Simulation summary

Compound	System	Functional	Mean distance from O to 2 Si neighbours (for the defect's O, 64-site cell, one k-point) [Å]
diamond cubic Si	Te on a lattice site adjacent to O at an interstitial site, charge 0, Cs symmetry	HSE06 at r2SCAN's lattice	1.615